Simulation summary

Formula  Space group  Theory  Remark  Result
tetragonal GeTi2Zr  P42/n, no. 86  r2SCAN  -  largest atomic magnetic moment 0.79 μB; μ_0M_s 0.00 T; absolute DOS spin polarization at EF 0.00 %; E(lowest non-FM order) − E(FM) -45 meV per magnetic atom
trigonal In2N2NbTi3  P3m1, no. 156  r2SCAN  the magnetic order is undecided  largest atomic magnetic moment 0.06 μB; μ_0M_s 0.01 T; absolute DOS spin polarization at EF 1 %; E(lowest non-FM order) − E(FM) 1 meV per magnetic atom
monoclinic Ho5Ir2O12  C2/m, no. 12  r2SCAN  4f moments left out; the magnetic order is undecided  largest atomic magnetic moment 0.65 μB; μ_0M_s 0.14 T; absolute DOS spin polarization at EF 100 %; E(lowest non-FM order) − E(FM) 0.0 meV per magnetic atom
triclinic Fe10O11  P-1, no. 2  r2SCAN+U  -  largest atomic magnetic moment 3.94 μB; μ_0M_s 0.00 T; E(lowest non-FM order) − E(FM) -54 meV per magnetic atom